| Compound | Symmetry | Functional | Result |
|---|---|---|---|
| monoclinic Ag2HgSnSeS3 | Cm | r2SCAN+rVV10 | vibrational free energy (50 K) 25 meV/atom; vibrational free energy (100 K) 17 meV/atom; vibrational free energy (200 K) -11 meV/atom; vibrational free energy (298 K) -50 meV/atom; vibrational free energy (600 K) -213 meV/atom; vibrational free energy (1000 K) -489 meV/atom |
| high-temperature yttrium borohydride | - | DFT (r2SCAN) | mean on site force constant (Y) 176 N/m; mean on site force constant (B) 506 N/m; mean on site force constant (H) 143 N/m |